compound; case; theory; remark; ¹⁷O quadrupolar coupling constant C_Q [MHz]
amorphous InGaZnO4 of low density (5.24 g/cm³); "O atom (bonded to 1 In and 3 Zn; to 2 In and 2 Zn without the defect; 3.93 Å from the defect) at an O vacancy (charge +2; the missing O was bonded to 1 In, 1 Ga and 1 Zn; nearest metals In at 2.2 Å, Zn at 2.2 Å, Ga at 2.8 Å, Zn at 3.1 Å and In at 3.5 Å)"; HSE06 on r2SCAN geometries; "such values missed their lab check; a learned potential made the glass; includes a lasting rearrangement of the glass"; -3.43